Calculations on Cu2SnBi in P-3m1 (P-3m1 order with 50% unlike pairs) with N12 yield a N(E) within ~0.4 eV of EF of 0.377 states/eV per atom. Calculations on PtZn in Pmmn (cell parameters taken from PtAg) with mBEEF yield a N(E) within ~0.4 eV of EF of 0.402 states/eV per atom.